First-principles data

At the BLYP level, the (001) surface plane of CuIrS2 [C2/m] (12.2 Å slab) shows an ionization potential of 4.62 eV.